[r2SCAN meta-GGA] Ca2LaSbO6 in Pc: magnetic moment = 0.0 μ_B/atom